With r2SCAN + spin-orbit coupling, we obtain for tetragonal BaCo4B4 in P42/n, no. 86 a magnetic anisotropy constant of 0.098 MJ/m³, a magnetic anisotropy energy of 0.015 meV per magnetic atom, a magnetic anisotropy field of 1.0 T, a magnetic hardness parameter of 1.47 and a bound on the energy product of 11 kJ/m³.
Calculations on a W_Tm center in trigonal TmAcWO6 in P312, no. 149 with r2SCAN with HSE06 band edges (remark: further charges may be stable; 4f levels left out) yield a transition level above valence band (+2/+1) of 3.37 eV, a transition level below conduction band (+2/+1) of 1.30 eV, a transition level above valence band (+1/0) of 3.82 eV, a transition level below conduction band (+1/0) of 0.86 eV, a transition level above valence band (0/-1) of 4.23 eV and a transition level below conduction band (0/-1) of 0.45 eV.
With r2SCAN with HSE06 band edges, we obtain for a Cl_O center in orthorhombic barium digermanate in Cmce, no. 64 (8e site, x = 0.25, y = 0.25, z = 0.25, in the growth limit that most favours the defect) a formation energy with Fermi level at valence band top (charge +1) of -0.52 eV.
Calculations on a Li_Ca center in monoclinic Ba2CaAl2As4 in C2/m, no. 12 with DD-RSH-CAM (remark: further charges may be stable) yield a transition level above valence band (+1/-1) of 0.05 eV and a transition level below conduction band (+1/-1) of 0.86 eV.
With r2SCAN, we obtain for rhombohedral Ca4MgIn3 in R-3m, no. 166 a lowest plasmon of 10.38 eV and a width of hyperbolic range of 0.00 eV.
With r2SCAN, we obtain for Sc2IrAl3 in R-3m a field gradient Vzz (Ir) of 5.16 ×10²¹ V/m² and a field gradient's asymmetry (Ir) of 0.00.
With r2SCAN, we obtain for the 197Au Mössbauer spectrum of Sr2Au2Pb in Cmmm a quadrupole splitting (Au) of 3.23 mm/s, a field gradient Vzz (Au) of 30.2 ×10²¹ V/m² and a field gradient's asymmetry (Au) of 0.22.
With GW (G0W0@r2SCAN), we obtain for sulvanite-type Cu3TaSe4 in P-43m a computed band gap of 2.6 eV. Measurements on it find a band gap of 2.35 eV (sulvanite).
Calculations on a Sn_Bi center in monoclinic Sr2Bi2O2Se3 in C2/m, no. 12 with DD-RSH-CAM (remark: further charges may be stable) yield a transition level above valence band (+1/-1) of 0.58 eV and a transition level below conduction band (+1/-1) of 1.22 eV.
Calculations on CaCo5Zn7 in Imm2 with r2SCAN + spin-orbit coupling yield an orbital moments (spins along c, Ca) of -0.004 μB and an orbital moments (spins along b, Ca) of -0.002 μB.
With HSE06 + spin-orbit coupling, we obtain for tetragonal SrBiS2F in P4/nmm, no. 129 a undoped Seebeck coefficient with scattering by density of states (300 K) of -579 μV/K.
Calculations on a Nb_W center in monoclinic BaW2TeO9 in P21, no. 4 (at (0.28, 0.52, 0.26), Wyckoff 2a) with r2SCAN with HSE06 band edges yield a unpaired electrons (charge 0) of 1 and a unpaired electrons (charge -1) of 0.00.